When a free-standing (110) film of 4 cation layers cut from rutile (P42/mnm) SnO2 (2×1 cell, with 2 × (O added as a peroxide) on each face per 43 Å² cell) is calculated with r2SCAN+rVV10 (remark: not checked against measurements), the change from the bulk in the spacing between cation layers 1 and 2 (counted from the surface, mean of both faces) is -0.7 % and the change from the bulk in the spacing between cation layers 2 and 3 (counted from the surface, mean of both faces) is 0.0 %.